DFT results

crystal  symmetry  functional  remark  result
YIn3Ir4O14  R-3m  PBEsol  -  E_mix (ref. Y2Ir2O7 and In2Ir2O7, both Fd-3m) -3.000 meV atom⁻¹; Poisson's ratio (Hill) 0.303; isotropic aggregate VP 5.897 km/s; polycrystalline shear wave velocity 3.135 km/s; θD from the mean sound velocity 462.7 K
Y3InIr4O14  R-3m  AM05  doubtful: it includes the strain energy of another functional's geometry  E_mix (ref. Y2Ir2O7 and In2Ir2O7, both Fd-3m) -2.523 meV atom⁻¹